Sr$_3$CaS$_4$ (space group No. 123), +1.5% (100) biaxial strain; DFT-PBEsol; total energy per atom referenced to zero strain 3.889 meV/atom; half-trace of the in-plane stress tensor (compression negative) 1.589 GPa
In$_2$ScN$_3$ (space group No. 164), -0.75% (0001) biaxial strain; r²SCAN+rVV10; total energy per atom referenced to zero strain 2.140 meV/atom; half-trace of the in-plane stress tensor (compression negative) -3.427 GPa
SnGaAlI$_6$ (space group No. 146), uniaxially strained by +1% along [1-100], zero transverse strain; r²SCAN+D3(BJ); total energy per atom referenced to zero strain 0.273 meV/atom; axial stress under uniaxial loading (tensile positive) 0.209 GPa
Hg$_5$CdS$_4$Te$_2$ (space group No. 156), uniaxially strained by +3% along [11-20]; SOGGA; total energy per atom referenced to zero strain 3.142 meV/atom; axial stress under uniaxial loading (tensile positive) 1.213 GPa
Pt$_2$IBr$_3$ (space group No. 1), -3% (001) biaxial strain; PET-MAD-S 1.6 (machine-learned potential); total energy per atom referenced to zero strain 2.758 meV/atom; half-trace of the in-plane stress tensor (compression negative) -0.512 GPa
CoIrTiGe (space group No. 119), uniaxially strained by +2% along [001], zero transverse strain; DFT (r2SCAN); total energy per atom referenced to zero strain 5.821 meV/atom; axial stress under uniaxial loading (tensile positive) 6.909 GPa
Al$_2$In$_3$P$_2$As$_3$ (space group No. 44), +3% shear, axes [100] and [001]; MACE-MPA-0 (machine-learned potential); total energy per atom referenced to zero strain 2.949 meV/atom; shearing stress (τ) 1.221 GPa
Cs3PS3 (space group R3m), -0.75% uniaxial strain along [1-100]; BLYP (remark: doubtful: it relaxed to a cell whose proportions differ from the given one's by over 8%); total energy per atom referenced to zero strain 0.033 meV/atom; axial stress under uniaxial loading (tensile positive) -0.047 GPa